layered perovskite KLaTiO4 (1 0 0) surface, slab thickness = 9.5 Å / DFT-r2SCAN / surface energy 0.9 J m-2
YSc3AlN5 (Imm2) / DFT-PBE (remark: doubtful: the cell and its end members may not have kept one structure) / excess enthalpy over a mechanical mixture of Immm YSc4N5 and Immm YAl4N5 36.08 meV atom⁻¹
oP10-FeB4 / DFT-r2SCAN (remark: doubtful: it includes the strain energy of another functional's geometry) / ΔH_f -0.1 eV atom⁻¹
monoclinic Cs2H2SeSO8 (Pc) / DFT-PBE / electron effective mass m* 0.91 m_0
monoclinic WP2 (1 1 0) surface (C2/m), slab thickness = 5.8 Å / DFT-PBE / density of states within about 0.2 eV of the Fermi energy 0.508 states/eV per atom
D023 ZrAl3 (1 0 0) surface, slab thickness = 4.0 Å / PET-OMAD-S (machine-learned potential) / surface energy 1.7 J m-2
Fe2Co3Ni3 (Pmmm), Pt substituting for Co (next to 2 Co, 4 Fe and 6 Ni), 8.33% Pt / DFT-r2SCAN (remark: doubtful: the average over energy may be far from the value at the Fermi level itself, and can even change the other way) / density of states within about 0.4 eV of the Fermi energy 0.640 states/eV per atom
monoclinic HfSiC2 (Cm) / DFT-PBEsol (remark: doubtful: it includes the strain energy of another functional's geometry) / ΔH_f 0.0 eV atom⁻¹
monoclinic Ru2CSi (1 0 0) surface (P21), slab thickness = 8.8 Å / DFT-PBEsol / avg. NN distance r_NN 2.068 angstrom / distance between the top and bottom atomic planes of the slab 7.435 angstrom / closest atom–atom distance 1.914 angstrom
cubic TiGa3N4 (Pm-3m), neutral N self-interstitial, 32-atom host supercell, chemical potentials taken from the elemental phases / SevenNet-l3i5 (machine-learned potential) / energy of formation 1.7 eV
trigonal GaAl2As3 (P3m1), neutral Al vacancy defect (site 1 of 2), +1% equibiaxial strain in (0001) ∥ cubic {111}, supercell size: 54 atoms / DFT-HSE06 / calculated electronic gap between occupied and empty levels 0.213 eV / highest spin magnetic moment among all atomic sites 0.275 μB
orthorhombic Ta2AsP (0 1 0) surface (Imm2), slab thickness = 10.2 Å / RPBE (remark: doubtful: it includes the strain energy of another functional's geometry) / surface energy 2.3 J m-2
rhombohedral Sb2SSeTe (R3m), isolated sheet, 1L nanosheet / MACE-MPA-0+D3(BJ) (machine-learned potential) / energy of cleavage 0.4 J m-2
HgSbS3, sheet / DFT-PBEsol / electron effective mass m* 0.35 m_0
zinc-blende GaAs (F-43m), (110) surface, 4.0 Å film / PBE+D3(BJ) / calculated minimum direct band gap 1.724 eV; vs lab value: bulk GaAs (sphalerite, F-43m): band gap 1.42 eV (298 K)
trigonal SnHf3O8 (P3m1), neutral antisite Sn on the Hf sublattice (site 3 of 3), 36-atom supercell / DFT-PBE / calculated largest energy gap near the Fermi level 3.371 eV / calculated electronic gap between occupied and empty levels 3.371 eV
orthorhombic RuAl2 (Fddd), neutral Li interstitial defect, in the aluminum-rich limit, using a cell of 24 atoms / DFT-r2SCAN / energy of formation 4.7 eV
monoclinic Cd5HgSe3Te3 (0 1 0) surface (Cm), slab thickness = 13.4 Å / DFT-PBE / IP 5.3 eV
MgSiO3, (100)-oriented film, roughly 12 angstroms thick, using the ordered phase's crystallographic axes, outermost oxygen atoms replaced by selenium / DFT-PBEsol / IP 4.0 eV
Au / r2SCAN+D3(BJ) / density of states within about 0.2 eV of the Fermi energy 0.266 states/eV per atom / mean Fermi speed 14.39 10⁵ m/s
NbWSe4 (P-6m2), neutral Se vacancy (next to 3 W), 24-atom cell / GFN1-xTB (tight binding) / density of states within about 0.4 eV of the Fermi energy 0.597 states/eV per atom
trigonal SnSi7C4Ge4 (P3m1) / AM05 / density of states within about 0.4 eV of the Fermi energy 0.140 states/eV per atom
hexagonal BaTaS3 (10-10) surface (P63/mmc), slab thickness = 12.0 Å / DFT-PBEsol / E_vac − E_F 3.0 eV
orthorhombic SnSi5Ge6 (Pmm2), Ge-site Bi (site 4 of 4), 1 out of 12 / DFT-r2SCAN (remark: doubtful: it includes the strain energy of another functional's geometry) / substitution energy 1.4 eV
monoclinic NaBiO2 (0 0 1) surface (P21/m), slab thickness = 19.4 Å / SevenNet-0 (machine-learned potential) (remark: doubtful: the cells may differ in a second way, such as a distortion that only some of them made, so their differences needn't come from the stated change) / surface energy -0.4 J m-2
delta-TiH2 (Fm-3m), Hf substituting for Ti, 1 in 16 / DFT-r2SCAN / substitution energy 0.1 eV
orthorhombic TiCo3Al2 (Pmma), neutral antisite Co on the Al sublattice (site 2 of 2), 24-atom host supercell, chemical potentials taken from the elemental phases / MACE-MPA-0 (machine-learned potential) / energy of formation 1.7 eV
HfTaB2 (P4/mmm), (110) surface, 4.7 Å film / r2SCAN+rVV10 (remark: doubtful: it includes the strain energy of another functional's geometry) / surface energy 2.5 J m-2
monoclinic MnCoSb4 (1 1 0) surface (P2/m), slab thickness = 8.6 Å / DFT-PBEsol / calculated energy gap 0.0 eV
TaNbN2 (P-6m2) / PET-OMAD-S (machine-learned potential) / volume per atom 10 Å^3/atom
triclinic Ta3Al2SiC5 (P1) / MACE-MPA-0 (machine-learned potential) / volume per atom 11 Å^3/atom
orthorhombic Ta2WMoP4 (Amm2), neutral P vacancy defect (next to 1 Mo, 4 Ta and 1 W), 24-atom host supercell, chemical potentials taken from the elemental phases / DFT-PBEsol / energy of formation 3.9 eV